Benchmark for tetragonal H6PNO4

Lattice constant a. Calculations give 7.343 Å with r²SCAN. Experiment gives 7.499 Å (tetragonal, KH2PO4 type, 298 K), 7.495 Å (tetragonal, point group -42m, single crystal) and 7.501 Å (KDP type, 298 K).

Formation energy. Calculations give -1.291 eV/atom with r²SCAN+rVV10 and -1.261 eV/atom with r²SCAN. Experiment gives -346.75 kcal/mol, or -1.253 eV/atom (formation enthalpy, 298 K).

Lattice constant c. Calculations give 7.614 Å with r²SCAN. Measurements give 7.56 Å (H2_2 (KH2PO4 type)), 7.564 Å (tetragonal, point group -42m, single crystal) and 7.549 Å (298 K).

Band gap. Calculations give 6.22 eV with r²SCAN, 6.21 eV with r²SCAN+rVV10 and 7.42 eV with HSE. Measurements give 6.8 eV (optical gap, approximate one-photon absorption edge).

Density. Calculations give 1.89 g/cm³ with r²SCAN+rVV10 and 1.84 g/cm³ with r²SCAN. Measurements give 1.803 g/cm³ (298 K) and 1.8 g/cm³ (tetragonal, single crystal, 293 K).